[PBEsol] triclinic Hf₂Nb₇C₆ (hafnium niobium carbide) (space group No. 1): E_f = -0.69 eV/atom
[PET-OMat-S (machine-learned potential)] orthorhombic Ba₃Ag₃Cd₂GaGe₆ (space group No. 22): E_f = -0.37 eV/atom
[LDA] cubic Pd₆Mg₂B (palladium magnesium boride) (space group No. 225) (remark: doubtful: it includes the strain energy of another functional's geometry): E_f = -0.62 eV/atom
[PET-OMAD-S (machine-learned potential)] trigonal Zr₄S₆SeTe (space group No. 156) (remark: doubtful: it includes the strain energy of another functional's geometry): E_f = -1.47 eV/atom